Simulation summary

According to LAK on r2SCAN geometries, an In atom (with a share of the trapped electrons; neighbours O at 2.17 and 2.26 Å; nearest metal Zn at 3.33 Å; 3.12 Å from the defect) at interstitial H (charge -1; as a hydroxyl; nearest metals Ga at 2.5 Å, Zn at 2.7 Å, In at 2.8 Å, In at 3.1 Å and In at 3.1 Å) in low-density amorphous InGaZnO4 (4.75 g/cm³) (remark: such values missed their lab check, which had only other elements; a learned potential made the glass; metals trap two of the electrons, and in HSE06 such forms are almost never as stable as charge +1; includes a lasting rearrangement of the glass; the sign means little, as η is near 1) has a ¹¹⁵In quadrupolar coupling constant C_Q of -316 MHz and an asymmetry parameter η of the electric field gradient tensor of 0.96.